Computed values

## Ir₃Ge [Pm3̄m]
HISS results
remark: without LO-TO splitting
highest optical phonon frequency at Γ: 201 cm-1

## Fe₂MnNi₄ [Imm2]
PET-OMat-S (machine-learned potential) results
remark: without LO-TO splitting
highest optical phonon frequency at Γ: 271 cm-1

## Na₂YBiTe₄ [P2/m]
MACE-MPA-0 (machine-learned potential) results
remark: without LO-TO splitting
highest optical phonon frequency at Γ: 167 cm-1

## NiPt₂PdSi₄ [Pm]
SevenNet-l3i5 (machine-learned potential) results
remark: without LO-TO splitting
highest optical phonon frequency at Γ: 385 cm-1